When an aluminum atom occupying a silicon lattice site paired with a chlorine atom occupying a carbon lattice site in 4H-SiC (P63mc) (most stable geometry for each charge state) is calculated with HSE06 (remark: not checked against measurements), the defect relaxation volume for q = 0 is 14.5 Å³, the strain derivative of the formation energy in charge state 0 under tensile biaxial strain in the (001) plane is -448 meV/%, the strain derivative of the defect formation energy for uniaxial stress along [100] (tensile strain positive), charge state 0, minimum over defect orientations is -192 meV/% and the highest slope of formation energy vs. tensile strain among defect orientations, uniaxial stress along [100], charge 0 is -148 meV/%.
We ran r²SCAN on F on O's site next to Zr on Hf's site in HfO2 (Pca21) (in its lowest form at each charge) (remark: not checked against measurements) and found that its ΔV_rel (q = +1, E_F = E_V) is 1.1 Å³, its ΔV_rel (q = +1, E_F = E_C) is 2.9 Å³, its formation energy shift per percent of tensile biaxial (001) strain, q = +1, at E_F = E_V is -23 meV/% and its strain sensitivity of the charged-state formation energy at the VBM, q = +1, uniaxial tensile stress along [100], signed per unit tensile strain is -26 meV/%.